Simulation summary

When antimony on the cadmium site (SbCd) in cubic CdTe (1 of 16 replaced) is calculated with r2SCAN, the lattice constant a is 6.602 Å, the mean distance from the doped site to its 4 nearest neighbours is 3.048 Å and the change in volume per atom is 2.015 %.